Q: What does PBEsol give for the Al (001) surface (Fm-3m, cubic) (film thickness 8.0 Å)?
A: The surface energy per unit area is 1.09 J m-2.
In the lab, Al (Fm-3m) shows a mean surface energy of 1.1 J/m² (300 K, approximate).

Q: What does HSE06 give for the HgS (110) surface (P42/mnm, tetragonal) (film thickness 12.7 Å)?
A: The valence band maximum below the vacuum level is 6.25 eV.
Experimentally, HgS (phase not stated) has an ionisation energy of 5.9 eV (photoelectric threshold).

Q: What does OFR2 give for Y8C2SeS3 (C2/m, monoclinic)?
A: The near-Fermi-level density of states (DOS, window half-width ≈ 0.4 eV) is 0.522 states/eV per atom.

Q: What does PBEsol+DMFT give for Ti2SiF2 (P-3m1, trigonal)?
A: The largest persistent d-electron local moment in the paramagnet is 0.250 μ_B, the max. d-shell μ_inst is 1.570 μ_B and the quasi-particle mass in units of the bare band mass is 1.298.

Task: estimate the PBEsol result for the AsTe2 (11-20) surface (P-3m1, trigonal) (film thickness 14.5 Å).
Answer: work function Φ 4.81 eV

Q: What does PBEsol give for Pt substituting for Cu in Ag3CuCo2Sn2 (R-3m) (1 in 4) (remark: doubtful)?
A: The total spin magnetic moment of the cell is 3.693 μ_B.

Q: What does r2SCAN+rVV10+SOC give for Mo-site vanadium (site 1 of 2) in Hg2Mo2O7 (P-1, triclinic) (1 in every 8 substituted) (remark: doubtful: it includes the strain energy of another functional's geometry)?
A: The energy of substitution is 0.75 eV.

Q: What does r2SCAN+rVV10 give for the AgIn5 (110) surface (P4/mmm, tetragonal) (film thickness 4.6 Å)?
A: The work function Φ is 4.26 eV.